Computed values

r²SCAN predicts that interstitial H in amorphous In-Ga-Zn oxide (In:Ga:Zn = 3:2:1) (charge +1, as a hydroxyl whose O is bonded to Ga at 1.87 Å, In at 2.07 Å, with the next O 1.57 Å from H) (remark: a learned potential made the glass; this method's wavenumbers just missed their lab check) has an O-H stretching frequency in the harmonic approximation of 2655 cm⁻¹, an interatomic distance of the O–H bond of 1.020 Å and a Bader charge of H of 0.64 e.